First-principles data

Formula  Symmetry  Case  Method  Remark  Result
SrCa2PdAl3Ge2  Amm2  -  HSE  -  volume per atom 21.3 Å3/atom
AuGaSe2  No. 121  (1 0 1) surface, 15.4 Å slab  HISS  doubtful: it includes the strain energy of another functional's geometry  surface energy per unit area 0.25 J/m2